Computed values

Task: estimate the r2SCAN+rVV10 result for an O atom (in Cl2MoO2; bonded to Mo) of reacted MoO2Cl2 (turned into BrCl2MoO2 (with Br from the slab, on Si)) on bromine-passivated Si(100)-2×1 surface with a single Br on every dimer atom (coverage 0.85 per nm²) (remark: other products may be lower).
Answer: oxygen–molybdenum bond length 1.65 Å and height above the topmost non-hydrogen atom of the adsorbate-free surface 1.3 Å